Calculated properties

Task: estimate the DD-PBE0 on HSE06 geometries result for Au at a substitutional site next to N at a substitutional site in Si (charge 0, spin 1, about C3v symmetry, nucleus: Si with 4 Si at 2.34 to 2.36 Å, 3.82 Å from the atom with the most spin, mean of 3 alike) (remark: the ground state is unsure; the isotropic part lacks core polarization).
Answer: Si-29 contact hyperfine constant 2.68 MHz and ²⁹Si dipolar hyperfine coupling T (A∥ = a_iso + 2T) 0.39 MHz